Within GW (G0W0 from r2SCAN), PO2 in R3m is found to have a calculated Eg of 8.59 eV.

Cs2CoReO6 in #1 was studied in r2SCAN+U, where its atomic volume equals 21.5 Å³/atom.

ordered BeSe0.5S0.5 in #122 was studied in a fit to the RPA's screening (on r2SCAN's bands), where its range-separation parameter equals 1.30 Å⁻¹.

Within r²SCAN, the TaZn2Ga(111) surface in #123 is found to have a surface energy σ of 1.65 J/m².

Within r²SCAN, CdInGeAsSeCl2 in P3m1 is found to have a crystallographic density Dx of 4.53 g/cm³ and a cohesive energy Ec of 2.96 eV atom⁻¹.

the magnesium gallium sulfide(0001) surface in #166 was studied in r2SCAN+rVV10, where its ionisation energy equals 5.77 eV.

yttrium orthoarsenate in #14 was studied in r²SCAN, where its r2SCAN-BTE κl ∥ a at 300 K equals 3.10 W m-1 K-1, its b-axis κl at T = 300 K obtained by solving the BTE with the r²SCAN functional equals 3.03 W m-1 K-1, its lattice thermal conductivity along [001] at 300 K obtained by solving the BTE with r2SCAN force constants equals 3.34 W m-1 K-1, its Λ50 at 300 K (phonon BTE, r2SCAN) equals 11.7 nm, its direction-averaged phonon thermal conductivity of the isotopically pure crystal at 300 K from the Boltzmann transport equation with r2SCAN equals 3.15 W m-1 K-1 and its four-phonon scattering fraction for heat-carrying modes at 300 K from the Boltzmann transport equation with r2SCAN equals 6.9 %.

Within r2SCAN+U, Cu4GeO4 in #119 is found to have a magnetic moment per atom of 0.00 μB/atom.

Within r²SCAN, Re8OsPt in #164 is found to have a magnetic moment per atom of 0.00 μB/atom.

Sc2InN in #194 was studied in r²SCAN, where its ρ(300 K) equals 21.6 uOhm cm.

the Cs2MgGeTe4(010) surface in #5 was studied in r2SCAN+rVV10, where its surface energy σ equals 0.16 J/m².

AlSiCN in #156 was studied in GGA-PBEsol, where its atomic volume equals 10.4 Å³/atom.

Within r²SCAN, boron fluoride oxide in #61 is found to have a K0 of 35 GPa.

Lu2TiO5 in #63 was studied in r²SCAN, where its high-frequency relative permittivity equals 4.16, its lowest zone-center optical phonon frequency equals -118 1/cm and its highest Γ-point phonon frequency including LO–TO splitting equals 810 1/cm.

K2BaNiV2O8 in #164 was studied in HSE, where its calculated lowest direct bandgap equals 5.12 eV and its calculated energy gap including spin-orbit interaction equals 5.04 eV.

PtCu6Au in #225 (spin-orbit: if heavy) was studied in Ziman's formula (on r2SCAN's electron-phonon coupling, with PBEsol's spin-orbit correction), where its d ln ρe-ph/dT at T = 300 K (r2SCAN, SOC-corrected where applicable) equals 0.358 % per K.

Within r2SCAN+rVV10 with independent particles and G0W0's gap, at long wavelengths, Pt5Hf4SnS20 in #12 (gap: G0W0, wavelength: 1310, thickness: 500) is found to have a zero-frequency IPA refractive index n(0) of 3.00 and a static birefringence Δn (IPA) of 0.499.

Within r²SCAN, the (001) surface of OsIr2ZnGa2Ge2 in P-4n2 is found to have a surface energy σ of 1.85 J/m².

Within AMSET without the carriers' screening of phonons (r2SCAN's bands fitted to HSE06's, with spin-orbit coupling), CdSbP in #91 (temperature: 600, bands: hse06, carriers: electrons, doping: 19) is found to have an inverse electron lifetime due to polar phonons in the impurity-free crystal at 600 K of 61.0 per ps and a Seebeck coefficient calculated with AMSET at 600 K and an electron concentration of 10¹⁹ cm⁻³ of -267 uV/K.

LiSm9Ir4O24 in I41 was studied in r²SCAN, where its crystallographic density Dx equals 8.36 g/cm³ and its decomposition energy ΔEd (compound minus competing phases) equals 47 meV/atom.

Within r²SCAN, LiAl2 in #194 is found to have a magnetic moment per atom of 0.00 μB/atom.

SrY3Te3I2 in #156 was studied in r2SCAN+rVV10, where its crystallographic density Dx equals 5.48 g/cm³, its decomposition energy ΔEd (compound minus competing phases) equals 66 meV/atom, its cohesive energy Ec equals 4.46 eV atom⁻¹ and its density of states at the Fermi energy equals 0.48 per eV per atom.

Within HSE, ordered CdTe0.5S0.5 in #115 is found to have a minimum direct CB1–CB2 splitting near the CBM (HSE06, up to 5 eV) of 2.42 eV and a HSE06 mean effective mass m* of the heavier charge carrier of 0.40 m_e.

Within r²SCAN, TiWO5 in #8 is found to have a magnetic moment per atom of 0.00 μB/atom.

Co7As in Fm-3m was studied in r²SCAN, where its modulus of rigidity (G) equals 74 GPa and its elastic modulus equals 197 GPa.

Within r2SCAN+rVV10, the (1-10) surface of Cs4Te2Se3S in P1 is found to have a surface energy σ of 0.28 J/m².

Within r²SCAN, GaAlO3 in Pnma is found to have an atomic volume of 9.8 Å³/atom.

Within r2SCAN+U, with HSE06's ε∞, Ta2V4O9 in P321 is found to have a static k value of 15.0.

Cs2Rh2AlAs2Te2 in #115 was studied in r²SCAN, where its magnetic moment per atom equals 0.00 μB/atom.

Within r2SCAN+U, TiW3O8 in #6 is found to have a crystallographic density Dx of 9.27 g/cm³.

Cs3NaAl4O8 in #2 was studied in r²SCAN, where its atomic volume equals 17.7 Å³/atom.

Within r²SCAN, NaMoO3 in #2 is found to have a calculated Eg of 0.52 eV.